Relaxed structures from a DFT study of a Si vacancy near the interface of HfO2/SiO2 on Si(110)

They can include metastable forms and reference structures, such as a clean host or a free molecule. Learned potentials proposed many of the starting structures, and made any amorphous part.

A periodic cell (H4Hf34O130Si121, charge -2), relaxed in r2SCAN:
289
Lattice="10.8885 0 0 0 11.549 0 -0.6497 0.8591 35.8661" pbc="T T T"
Si 2.429 5.857 0.205
Si 6.75 7.96 0.216
Si 8.018 5.946 0.292
Si 2.465 2.154 0.352
Si 6.787 3.886 0.393
Si 1.159 7.822 0.368
Si 2.495 9.749 0.362
Si 7.984 10.012 0.354
Si 6.552 0.329 0.51
Si 0.587 0.698 0.459
Si 1.109 4.012 0.531
Si 8.207 1.991 0.656
O 1.262 10.763 0.696
Si 3.956 5.944 2.087
Si 5.311 3.989 2.243
Si 5.326 7.892 2.151
Si 9.964 1.542 2.268
Si 3.83 2.113 2.296
Si 9.363 5.887 2.259
Si 10.632 7.927 2.272
Si 3.9 9.783 2.254
Si 9.4 10.012 2.253
Si 5.181 0.191 2.355
Si 10.655 3.873 2.406
Si 0.958 0.332 3.975
Si 8.2 1.938 4.09
Si 6.758 3.903 4.118
Si 2.566 6 4.08
Si 6.623 7.84 4.128
Si 1.167 7.918 4.147
Si 7.996 9.749 4.11
Si 2.406 9.925 4.1
Si 6.664 0.144 4.195
Si 2.487 2.111 4.232
Si 1.212 4.08 4.233
Si 7.984 5.914 4.151
Si 10.739 0.175 6.04
Si 5.337 3.993 6.033
Si 3.94 5.931 6.024
Si 5.227 7.892 6.022
Si 3.854 9.829 6.016
Si 5.27 0.173 6.082
Si 3.934 2.109 6.084
Si 9.369 2.087 6.133
Si 9.35 5.954 6.081
Si 10.716 7.879 6.09
Si 9.343 9.806 6.067
Si 10.719 4.037 6.154
Si 1.216 11.714 7.94
Si 2.571 2.103 8.01
Si 6.631 4.033 8.004
Si 2.588 5.926 8.006
Si 7.97 5.975 7.984
Si 1.226 7.871 7.998
Si 6.58 7.888 7.961
Si 2.577 9.801 8.008
Si 7.971 9.793 8.002
Si 6.617 11.731 8.012
Si 7.989 2.112 8.051
Si 1.203 4.024 8.084
Si 10.697 11.714 9.802
Si 9.395 5.983 9.86
Si -0.137 7.895 9.919
Si 5.243 7.871 9.91
Si 9.349 9.798 9.92
Si 5.263 11.736 9.936
Si 3.881 2.12 9.974
Si 9.392 2.104 9.966
Si 5.3 4.011 9.955
Si -0.174 4.056 10.02
Si 3.907 5.916 9.989
Si 3.901 9.81 9.985
Si 1.107 11.723 11.707
Si 2.365 2.157 11.821
Si 6.839 4.005 11.774
Si 8.082 5.981 11.767
Si 1.232 7.856 11.846
Si 6.692 7.863 11.752
Si 6.661 11.757 11.822
Si 8.105 2.044 11.949
Si 2.51 9.834 11.932
Si 8.029 9.809 11.896
Si 2.542 5.93 11.958
Si 1.02 4.059 12.089
Si 5.368 4.08 13.516
Si 5.147 0.417 13.583
Si 3.822 2.324 13.583
Si 5.374 7.994 13.656
Si 4.078 9.908 13.715
Si -0.141 11.704 13.669
Si 4.061 5.988 13.78
Si 9.277 5.989 13.777
Si -0.085 7.784 13.759
Si 9.472 9.685 13.806
Si 9.213 1.891 14.086
Si 10.442 3.984 14.128
O 1.218 11.843 14.666
H 5.86 0.661 14.842
H 8.291 6.206 14.879
O 6.331 8.338 14.963
O 3.279 2.759 15.13
O 5.626 3.937 15.201
O 0.811 7.821 15.187
O 3.495 5.462 15.287
O 8.74 9.349 15.27
O 8.245 1.472 15.404
O 3.833 9.705 15.36
O 0.236 4.225 15.662
Si 4.097 4.017 15.828
Si 7.264 9.229 15.918
O 6.836 10.785 16.152
Si 1.237 11.542 16.236
O 0.401 10.168 16.426
Si 7.612 0.591 16.624
Si 0.899 8.633 16.566
Si 3.428 9.911 16.881
O 2.681 11.354 16.933
O 0.509 1.171 17.015
Si -0.137 4.504 17.192
O 2.395 8.686 17.197
O 7.19 8.484 17.348
O 4.039 3.918 17.433
O 9.399 5.396 17.372
O 6.536 1.432 17.537
O -0.064 8.021 17.691
O 8.785 11.67 17.658
O 1.053 5.256 18.008
O 10.413 3.18 18.06
O 4.511 9.921 18.096
Si 0.481 1.941 18.406
Si 8.641 5.768 18.725
O 7.049 5.893 18.665
O 1.938 2.335 19.025
Si 6.517 1.822 19.114
O 8.976 7.345 19.186
Hf 6.853 7.956 19.174
Si 10.479 8.015 19.244
Hf 3.654 3.727 19.344
O 7.307 3.189 19.36
Hf 9.127 11.155 19.503
Si 1.246 5.551 19.61
O -0.098 1.026 19.655
O 4.774 7.926 19.686
Si 4.217 9.501 19.653
O 5.008 2.074 19.764
O 2.833 5.587 19.848
O 7.711 9.646 19.879
O 7.266 0.639 19.986
O 0.58 6.991 20.004
O 10.379 9.456 19.982
O 8.998 5.007 20.113
O 2.724 9.814 20.141
O 0.579 4.378 20.502
O 5.02 4.799 20.516
Hf 6.996 4.572 20.745
O 5.219 10.163 20.737
O 6.699 6.736 21.034
Hf 1.61 1.499 21.093
O 3.001 2.981 21.156
Hf 4.494 6.659 21.435
Hf 6.906 10.786 21.602
O 9.034 11.316 21.55
O 3.177 12.052 21.792
Hf 10.1 4.691 21.944
Hf 4.591 2.126 22
O 3.088 7.985 22.034
O 0.723 11.22 22.015
O 6.392 3.081 22.082
O 9.549 7.465 22.111
Hf 9.991 9.456 22.243
Hf 2.494 10.02 22.152
O 8.077 5.046 22.559
O 7.784 9.229 22.586
O 9.461 2.899 22.701
O 5.664 12.027 22.651
O 3.406 5.598 22.824
Hf 7.732 7.153 22.828
O 1.03 2.174 22.866
O 0.529 5.574 23.013
O 0.948 8.807 22.964
O 5.604 7.437 23.122
Hf 10.146 0.898 23.262
Hf 1.788 7.008 23.477
O 3.763 2.904 23.751
Hf 7.589 2.946 23.771
O 3.798 10.053 23.77
O 8.252 1.018 23.932
O 9.774 10.502 23.91
O 5.98 4.721 24.462
Hf 4.014 4.852 24.562
Hf 4.886 8.525 24.649
Hf 4.992 11.709 24.616
O 6.306 10.154 24.659
O 6.061 1.91 24.82
Hf 1.917 2.301 24.79
O 8.337 6.793 24.775
O 3.334 7.165 24.853
O 0.198 1.151 25.046
O 3.152 0.788 25.305
O 2.08 4.289 25.298
O 0.685 6.83 25.386
Hf 8.291 10.566 25.46
O 7.968 3.563 25.663
Hf 7.155 5.491 26.031
O 5.863 7.12 26.024
O 9.756 9.275 26.059
Hf 9.81 7.385 26.155
O 8.88 12.061 26.531
O 4.514 9.28 26.628
O 3.889 5.446 26.666
O 5.309 11.844 26.679
Hf 6.46 2.38 26.773
Hf 1.744 5.688 26.839
O 1.605 2.063 26.936
O 7.377 9.832 27.104
Hf -0.094 12.093 27.102
O 4.413 2.594 27.214
O 8.585 6.173 27.342
O 6.232 4.321 27.414
O 1.749 10.865 27.423
Hf 3.274 0.824 27.475
Hf 4.449 7.373 27.489
O 0.148 4.682 27.593
O 2.44 7.571 27.642
O -0.122 7.445 28.012
Hf 5.738 10.228 27.969
Hf 1.117 9.076 28.317
O -0.432 1.79 28.524
Hf 4.411 4.208 28.456
O 2.468 4.56 28.494
O -0.489 10.5 28.548
O 6.847 1.745 28.57
Hf 1.044 3.06 28.78
Hf 9.766 5.694 29.006
O 5.337 8.529 28.969
O 4.885 6.092 29.055
O 4.324 11.48 29.066
O 2.644 1.846 29.315
O 8.023 11.333 29.648
O 8.278 4.601 29.738
Si 9.485 10.676 29.892
Si 7.319 1.202 30.006
O 0.219 4.42 30.144
O 1.738 9.031 30.12
O 4.708 3.325 30.326
O 9.159 9.202 30.357
O 9.715 6.78 30.645
Hf 4.116 1.182 30.686
O 8.362 2.195 30.711
Hf 5.326 7.234 30.689
O 6.041 0.938 30.949
O 7.198 7.543 31.039
O -0.547 11.515 30.966
Si 8.196 3.76 31.115
Si 8.755 7.923 31.239
O 3.991 8.457 31.405
O 0.452 2.352 31.543
Si 2.394 8.541 31.547
Si 0.088 3.942 31.713
O 4.808 5.6 31.74
Si 5.201 4.055 31.753
O 6.804 3.951 31.896
O 1.808 7.077 31.901
O 9.427 4.127 32.121
Si -0.203 0.974 32.175
O 3.329 11.781 32.203
O 1.167 4.675 32.65
O 1.992 9.56 32.721
O 4.444 3.047 32.793
O 8.957 8.339 32.776
O 9.424 1.295 33.096
O 0.901 11.883 33.134
Si 1.303 6.224 33.183
Si 2.284 11.07 33.234
O -0.201 6.613 33.568
Si 9.571 7.645 34.096
Si 4.381 2.988 34.456
O 2.282 6.458 34.455
Si 9.122 1.256 34.708
O 2.644 11.007 34.813
O 2.818 3.01 34.871
O 5.193 4.314 34.93
O 8.42 6.826 34.865
H 5.171 8.712 34.906
O 5.07 1.619 34.969
O 8.17 2.557 34.972
O -0.602 8.778 34.986
O 8.338 11.382 34.962
H -0.483 4.752 35.243

A periodic cell (H4Hf34O130Si121, charge -2), relaxed in r2SCAN:
289
Lattice="10.8885 0 0 0 11.549 0 -0.6497 0.8591 35.8661" pbc="T T T"
Si 2.39 5.837 0.221
Si 8.044 5.97 0.297
Si 6.791 7.976 0.299
Si 2.605 9.828 0.329
Si 6.852 3.902 0.42
Si 1.183 7.902 0.369
Si 2.646 2.093 0.474
Si 1.128 3.887 0.549
Si 8.032 10.016 0.484
Si 6.58 0.33 0.605
Si 8.224 1.985 0.741
Si 1.362 0.174 0.924
Si 3.935 5.952 2.089
Si 5.332 7.875 2.176
Si 5.361 4.061 2.262
Si 9.351 5.956 2.268
Si 10.676 7.92 2.292
Si 3.922 9.752 2.258
Si 5.171 0.193 2.407
Si 3.945 2.187 2.387
Si 10.66 4.01 2.441
Si 9.536 10 2.379
Si 9.661 1.91 2.606
Si 0.702 0.245 3.355
Si 2.359 9.946 4.034
Si 2.36 2.023 4.114
Si 2.568 5.989 4.101
Si 6.617 7.875 4.146
Si 7.996 9.781 4.147
Si 6.643 0.167 4.23
Si 7.985 2.111 4.236
Si 6.654 4.055 4.209
Si 7.998 5.975 4.193
Si 1.195 7.906 4.163
Si 1.221 4.076 4.255
Si 10.685 0.193 5.783
Si 3.81 2.094 6.015
Si 5.197 7.927 6.021
Si 3.798 9.852 5.982
Si 5.209 0.191 6.088
Si 5.206 4.019 6.066
Si 3.891 5.976 6.062
Si 9.352 5.981 6.109
Si 10.711 7.905 6.091
Si 9.326 9.828 6.085
Si 9.338 2.103 6.151
Si 10.698 4.047 6.159
Si 1.14 0.189 7.782
Si 6.571 0.2 8.01
Si 2.517 2.103 7.981
Si 6.574 4.033 7.994
Si 2.536 5.96 8.024
Si 7.921 5.982 7.976
Si 1.189 7.904 8.008
Si 6.546 7.907 7.956
Si 2.526 9.839 7.973
Si 7.932 9.813 8.001
Si 7.951 2.123 8.059
Si 1.174 4.037 8.085
Si 10.666 11.727 9.715
Si 3.834 2.124 9.949
Si 5.255 4.018 9.949
Si 9.35 5.992 9.852
Si 5.2 7.891 9.898
Si 10.698 7.913 9.913
Si 9.306 9.822 9.913
Si 5.223 11.75 9.937
Si 9.358 2.11 9.962
Si 10.676 4.067 10.012
Si 3.872 5.931 9.99
Si 3.852 9.833 9.957
Si 1.068 11.732 11.648
Si 6.656 7.879 11.737
Si 2.327 2.163 11.8
Si 6.8 4.01 11.764
Si 8.04 5.989 11.76
Si 1.192 7.865 11.83
Si 6.617 11.767 11.825
Si 8.069 2.05 11.941
Si 2.469 9.845 11.907
Si 7.992 9.826 11.889
Si 2.504 5.94 11.954
Si 0.985 4.067 12.078
Si 5.326 4.082 13.5
Si 5.103 0.423 13.587
Si 3.777 2.329 13.57
Si 5.342 8.003 13.642
Si -0.169 11.709 13.628
Si -0.12 7.788 13.742
Si 4.037 9.91 13.696
Si 4.026 5.996 13.774
Si 9.241 5.993 13.769
Si 9.441 9.691 13.788
Si 9.189 1.894 14.068
Si 10.413 3.989 14.116
O 1.191 11.852 14.628
H 5.805 0.662 14.855
H 8.263 6.211 14.877
O 6.299 8.349 14.949
O 3.236 2.769 15.118
O 5.59 3.935 15.184
O 0.78 7.823 15.169
O 3.468 5.47 15.284
O 8.715 9.357 15.256
O 3.79 9.682 15.339
O 8.227 1.464 15.388
O 0.215 4.224 15.648
Si 4.064 4.02 15.817
Si 7.24 9.23 15.906
O 6.813 10.785 16.15
Si 1.218 11.55 16.199
O 0.378 10.178 16.393
Si 0.866 8.641 16.544
Si 7.6 0.588 16.612
Si 3.396 9.905 16.862
O 2.662 11.354 16.898
O 0.503 1.178 16.992
Si -0.144 4.501 17.181
O 2.356 8.689 17.19
O 7.171 8.476 17.333
O 4.017 3.913 17.423
O 9.392 5.39 17.369
O 6.53 1.433 17.528
O 8.776 11.668 17.644
O -0.105 8.036 17.667
O 1.05 5.256 17.989
O 10.414 3.178 18.055
O 4.48 9.912 18.076
Si 0.481 1.935 18.391
Si 8.634 5.76 18.722
O 7.042 5.886 18.659
O 1.936 2.325 19.017
Si 6.515 1.819 19.105
O 8.968 7.337 19.184
Hf 6.848 7.949 19.16
Si 10.468 8.016 19.226
Hf 3.648 3.719 19.336
O 7.304 3.185 19.352
Hf 9.125 11.154 19.488
O -0.096 1.014 19.638
Si 1.246 5.554 19.59
Si 4.207 9.494 19.637
O 4.771 7.921 19.677
O 5.007 2.068 19.757
O 2.833 5.582 19.834
O 7.707 9.643 19.856
O 7.267 0.636 19.976
O 0.584 6.999 19.974
O 10.372 9.452 19.972
O 8.992 4.999 20.11
O 2.718 9.802 20.14
O 0.577 4.388 20.488
O 5.017 4.788 20.512
Hf 6.993 4.563 20.743
O 5.216 10.165 20.711
O 6.696 6.725 21.029
Hf 1.612 1.481 21.083
O 2.999 2.967 21.148
Hf 4.496 6.649 21.426
O 9.033 11.307 21.541
Hf 6.906 10.772 21.58
O 3.18 12.039 21.787
Hf 10.103 4.685 21.936
Hf 4.593 2.113 21.988
O 3.091 7.974 22.032
O 0.724 11.205 22.008
O 6.395 3.07 22.078
O 9.554 7.448 22.105
Hf 9.993 9.442 22.229
Hf 2.497 10.006 22.151
O 8.08 5.036 22.559
O 7.783 9.211 22.557
O 5.675 12.016 22.642
O 9.467 2.888 22.69
O 3.414 5.587 22.818
Hf 7.735 7.141 22.823
O 1.034 2.157 22.858
O 0.536 5.561 23.008
O 0.949 8.793 22.959
O 5.608 7.423 23.119
Hf 10.149 0.884 23.258
Hf 1.793 6.994 23.473
O 3.771 2.893 23.74
Hf 7.596 2.939 23.766
O 3.812 10.039 23.765
O 8.265 1.015 23.942
O 9.766 10.48 23.9
O 5.994 4.71 24.459
Hf 4.026 4.838 24.553
Hf 4.893 8.511 24.645
Hf 5.018 11.696 24.608
O 6.324 10.135 24.655
O 6.071 1.904 24.818
Hf 1.928 2.283 24.779
O 8.345 6.802 24.778
O 3.341 7.147 24.85
O 0.213 1.123 25.039
O 3.175 0.777 25.295
O 2.092 4.271 25.291
O 0.689 6.812 25.386
Hf 8.312 10.549 25.468
O 7.983 3.554 25.659
Hf 7.17 5.478 26.031
O 5.873 7.102 26.022
O 9.804 9.281 26.08
Hf 9.822 7.383 26.158
O 8.895 12.044 26.539
O 4.526 9.259 26.626
O 3.904 5.423 26.662
O 5.338 11.826 26.672
Hf 6.483 2.364 26.773
Hf 1.76 5.671 26.832
O 1.62 2.043 26.923
O 7.398 9.794 27.1
Hf -0.075 12.071 27.104
O 4.438 2.571 27.221
O 8.606 6.154 27.342
O 6.247 4.306 27.413
O 1.768 10.845 27.407
Hf 3.291 0.803 27.459
Hf 4.464 7.348 27.488
O 0.168 4.66 27.597
O 2.456 7.549 27.626
O -0.105 7.422 28.012
Hf 5.755 10.2 27.957
Hf 1.13 9.054 28.303
O -0.408 1.768 28.528
Hf 4.428 4.185 28.462
O 2.487 4.548 28.493
O 6.89 1.74 28.572
O -0.444 10.502 28.582
Hf 1.065 3.044 28.768
Hf 9.788 5.666 29.008
O 5.358 8.506 28.966
O 4.343 11.453 29.044
O 4.905 6.07 29.055
O 2.665 1.827 29.299
O 8.303 4.569 29.736
O 8.067 11.321 29.654
Si 9.524 10.662 29.925
Si 7.354 1.184 30.007
O 1.763 8.971 30.096
O 0.237 4.371 30.159
O 4.716 3.304 30.342
O 9.19 9.176 30.349
O 9.737 6.752 30.648
Hf 4.143 1.152 30.657
O 8.388 2.169 30.739
Hf 5.352 7.21 30.688
O 6.066 0.913 30.932
O 7.225 7.525 31.045
O -0.536 11.483 31.035
Si 8.219 3.739 31.12
Si 8.783 7.904 31.239
O 4.009 8.423 31.402
Si 2.41 8.498 31.532
O 0.455 2.319 31.611
Si 0.102 3.91 31.736
O 4.83 5.58 31.744
Si 5.223 4.035 31.766
O 6.827 3.936 31.894
O 1.831 7.038 31.912
O 9.44 4.113 32.134
Si -0.17 0.935 32.249
O 3.357 11.737 32.153
O 1.172 4.656 32.673
O 1.985 9.533 32.677
O 4.499 3.035 32.834
O 8.994 8.335 32.771
O 9.471 1.24 33.199
Si 1.318 6.203 33.203
Si 2.341 11.022 33.21
O 0.965 11.856 33.18
O -0.177 6.614 33.601
Si 9.608 7.672 34.105
Si 4.463 2.979 34.496
O 2.285 6.433 34.485
O 2.807 10.906 34.748
Si 9.063 1.134 34.768
O 2.906 3.003 34.929
O 8.46 6.863 34.888
H 5.27 8.872 34.945
O 5.168 1.62 35.023
O 5.269 4.313 34.96
O -0.569 8.828 34.973
O 8.202 11.317 34.95
O 8.255 2.498 35.107
H -0.426 4.596 35.236
O -0.566 1.085 35.752

A periodic cell (H4Hf34O130Si121, charge -1, net moment 1 μB), relaxed in r2SCAN:
289
Lattice="10.8885 0 0 0 11.549 0 -0.6497 0.8591 35.8661" pbc="T T T"
Si 2.448 5.904 0.168
Si 6.705 3.974 0.348
Si 8 6.003 0.258
Si 1.155 7.857 0.346
Si 6.804 8.051 0.257
Si 2.457 2.195 0.379
Si 2.45 9.805 0.361
Si 8.058 10.105 0.431
Si 6.542 0.383 0.517
Si 0.547 0.772 0.515
Si 1.121 4.069 0.504
Si 8.115 2.113 0.559
O 1.209 10.824 0.708
Si 3.954 5.96 2.073
Si 5.334 7.906 2.147
Si 9.791 1.843 2.175
Si 5.295 4.005 2.244
Si 9.327 5.947 2.245
Si 3.892 9.78 2.239
Si 3.828 2.115 2.3
Si 10.693 7.904 2.293
Si 5.172 0.19 2.353
Si 10.681 4.013 2.384
Si 9.486 9.966 2.366
Si 0.995 0.1 3.995
Si 8.187 1.954 4.074
Si 6.748 3.915 4.109
Si 2.59 5.94 4.085
Si 6.622 7.837 4.132
Si 2.488 9.809 4.149
Si 6.673 0.135 4.18
Si 2.428 2.018 4.186
Si 1.212 4.031 4.237
Si 7.986 5.919 4.16
Si 1.197 7.844 4.183
Si 8.008 9.74 4.165
Si 5.326 3.946 6.028
Si 3.955 5.895 6.03
Si 5.257 7.849 6.045
Si 10.739 11.668 6.041
Si 5.285 0.155 6.081
Si 3.9 2.062 6.054
Si 9.39 2.052 6.109
Si 9.353 5.926 6.088
Si 10.727 7.843 6.111
Si 3.907 9.782 6.056
Si 9.343 9.764 6.116
Si 10.725 4.01 6.157
Si 1.224 11.683 7.941
Si 2.574 2.072 8.006
Si 8.005 2.075 8.036
Si 6.632 3.985 7.997
Si 2.599 5.895 8.009
Si 7.975 5.929 7.991
Si 1.239 7.841 8.012
Si 6.595 7.842 7.983
Si 2.589 9.772 8.019
Si 7.967 9.757 8.033
Si 6.624 11.704 8.016
Si 1.211 3.994 8.084
Si 10.704 11.682 9.804
Si 9.404 5.948 9.863
Si 5.246 7.839 9.92
Si -0.131 7.864 9.928
Si 9.355 9.769 9.938
Si 5.267 11.71 9.939
Si 3.885 2.091 9.972
Si 9.404 2.074 9.959
Si -0.162 4.026 10.024
Si 5.308 3.977 9.954
Si 3.914 5.883 9.993
Si 3.908 9.782 9.996
Si 1.115 11.697 11.708
Si 2.37 2.131 11.818
Si 6.846 3.978 11.772
Si 8.088 5.954 11.767
Si 6.7 7.837 11.756
Si 6.667 11.732 11.821
Si 8.113 2.019 11.941
Si 1.237 7.827 11.854
Si 2.515 9.806 11.94
Si 8.035 9.784 11.908
Si 2.548 5.901 11.96
Si 1.025 4.032 12.095
Si 5.372 4.055 13.511
Si 5.152 0.395 13.58
Si 3.827 2.301 13.58
Si 5.384 7.973 13.661
Si 4.088 9.885 13.721
Si -0.134 11.687 13.67
Si 4.071 5.966 13.781
Si 9.278 5.968 13.78
Si -0.081 7.761 13.768
Si 9.482 9.666 13.816
Si 9.22 1.872 14.085
Si 10.443 3.966 14.134
O 1.227 11.842 14.655
H 5.872 0.643 14.833
H 8.284 6.183 14.872
O 6.349 8.324 14.954
O 3.282 2.739 15.12
O 5.63 3.911 15.19
O 0.818 7.796 15.189
O 3.502 5.438 15.279
O 8.749 9.332 15.274
O 8.243 1.455 15.389
O 3.851 9.681 15.361
O 0.237 4.213 15.659
Si 4.103 3.993 15.828
Si 7.27 9.217 15.924
O 6.843 10.775 16.143
Si 1.248 11.534 16.228
O 0.415 10.156 16.397
Si 7.617 0.58 16.624
Si 0.905 8.621 16.565
Si 3.436 9.898 16.882
O 2.695 11.343 16.915
O 0.52 1.158 17.009
Si -0.138 4.495 17.193
O 2.401 8.675 17.193
O 7.188 8.472 17.348
O 4.045 3.897 17.428
O 9.398 5.386 17.367
O 6.542 1.425 17.53
O 8.795 11.662 17.648
O -0.064 8.023 17.688
O 1.053 5.25 18.003
O 10.415 3.166 18.05
O 4.516 9.914 18.096
Si 0.487 1.931 18.402
Si 8.642 5.763 18.722
O 7.05 5.889 18.663
O 1.941 2.329 19.02
Si 6.519 1.819 19.11
O 8.979 7.34 19.18
Hf 6.854 7.95 19.18
Si 10.48 8.011 19.244
Hf 3.658 3.723 19.346
O 7.306 3.187 19.353
Hf 9.129 11.15 19.501
O -0.093 1.016 19.648
Si 1.249 5.546 19.606
O 4.776 7.923 19.688
Si 4.219 9.498 19.655
O 5.012 2.069 19.761
O 2.836 5.581 19.838
O 7.713 9.642 19.874
O 7.27 0.635 19.978
O 0.584 6.987 19.998
O 10.381 9.453 19.98
O 9 5.001 20.11
O 2.726 9.814 20.139
O 0.581 4.374 20.498
O 5.022 4.796 20.517
Hf 6.998 4.568 20.744
O 5.222 10.162 20.736
O 6.702 6.733 21.032
Hf 1.612 1.495 21.091
O 3.003 2.979 21.152
Hf 4.496 6.658 21.437
O 9.036 11.316 21.546
Hf 6.908 10.786 21.6
O 3.179 12.052 21.792
Hf 10.103 4.688 21.943
Hf 4.594 2.125 21.999
O 3.09 7.985 22.034
O 0.725 11.22 22.014
O 6.397 3.078 22.08
O 9.551 7.465 22.105
Hf 9.993 9.455 22.24
Hf 2.496 10.02 22.152
O 8.082 5.046 22.559
O 7.785 9.227 22.58
O 5.667 12.027 22.65
O 9.462 2.895 22.698
O 3.406 5.599 22.823
Hf 7.736 7.153 22.826
O 1.031 2.174 22.863
O 0.529 5.574 23.013
O 0.949 8.808 22.962
O 5.606 7.437 23.119
Hf 10.148 0.897 23.26
Hf 1.787 7.01 23.475
O 3.763 2.906 23.748
Hf 7.593 2.946 23.769
O 3.801 10.055 23.77
O 8.254 1.017 23.936
O 9.77 10.5 23.908
O 5.983 4.729 24.457
Hf 4.015 4.852 24.558
Hf 4.888 8.526 24.645
Hf 4.997 11.71 24.614
O 6.309 10.156 24.659
O 6.061 1.915 24.817
Hf 1.917 2.305 24.784
O 8.34 6.812 24.777
O 3.332 7.167 24.855
O 0.197 1.151 25.045
O 3.154 0.791 25.305
O 2.08 4.293 25.297
O 0.68 6.84 25.389
Hf 8.294 10.575 25.458
O 7.968 3.568 25.662
Hf 7.158 5.499 26.024
O 5.862 7.124 26.023
O 9.775 9.301 26.073
Hf 9.809 7.408 26.158
O 8.87 12.072 26.538
O 4.516 9.284 26.628
O 3.887 5.453 26.666
O 5.316 11.851 26.681
Hf 6.463 2.388 26.769
Hf 1.745 5.699 26.831
O 1.602 2.068 26.93
O 7.381 9.825 27.099
Hf -0.101 12.098 27.1
O 4.41 2.599 27.208
O 8.585 6.184 27.342
O 6.229 4.331 27.405
O 1.743 10.871 27.422
Hf 3.273 0.829 27.466
Hf 4.449 7.379 27.487
O 0.145 4.695 27.59
O 2.439 7.581 27.648
O -0.127 7.459 28.02
Hf 5.745 10.23 27.961
Hf 1.116 9.089 28.318
Hf 4.409 4.215 28.445
O -0.433 1.795 28.526
O 2.466 4.57 28.491
O 6.834 1.785 28.582
O -0.491 10.515 28.561
Hf 1.042 3.071 28.759
Hf 9.764 5.706 28.998
O 5.34 8.535 28.972
O 4.885 6.097 29.055
O 4.321 11.483 29.063
O 2.638 1.852 29.309
O 8.004 11.354 29.632
O 8.272 4.618 29.745
Si 9.462 10.69 29.887
Si 7.305 1.223 30.008
O 0.212 4.422 30.141
O 1.738 9.07 30.129
O 4.695 3.329 30.326
O 9.117 9.217 30.345
O 9.717 6.794 30.646
Hf 4.105 1.184 30.669
O 8.352 2.206 30.727
Hf 5.321 7.243 30.681
O 6.03 0.953 30.955
O 10.296 11.525 30.986
Si 8.184 3.775 31.118
O 7.192 7.534 31.065
Si 8.746 7.932 31.228
O 3.992 8.469 31.414
Si 2.397 8.568 31.545
O 0.45 2.363 31.563
Si 0.078 3.953 31.707
Si 5.186 4.067 31.744
O 4.791 5.61 31.741
O 6.789 3.96 31.902
O 1.796 7.105 31.889
O 9.419 4.141 32.126
Si -0.215 0.989 32.175
O 3.31 11.81 32.212
O 1.151 4.697 32.65
O 2.009 9.568 32.747
O 4.418 3.07 32.796
O 8.969 8.364 32.765
O 9.433 1.341 33.122
O 0.87 11.876 33.144
Si 1.304 6.246 33.164
Si 2.27 11.091 33.234
O -0.185 6.646 33.601
Si 9.564 7.669 34.083
Si 4.33 3.009 34.444
O 2.3 6.476 34.434
Si 9.109 1.34 34.714
O 8.406 6.842 34.846
O 2.613 11.059 34.828
O 8.123 2.626 34.919
O 2.764 2.979 34.874
O 5.079 4.372 34.931
H 5.265 8.931 34.916
O 5.056 1.662 34.981
O 10.241 8.803 35.009
O 8.373 11.453 35.018
H -0.481 4.77 35.231
